Computed values

HfFe4Pd (space group F-43m) by PBEsol+SOC => electronic DOS in a window of about ±0.2 eV centered on the Fermi energy 0.959 states/eV per atom, maximum site-projected spin moment 2.130 Bohr magnetons, magnitude of the largest atomic orbital magnetic moment 0.061 Bohr magnetons
Ba2ScSnO6 (space group Fm-3m) by HISS => electronic DOS in a window of about ±0.2 eV centered on the Fermi energy 0.660 states/eV per atom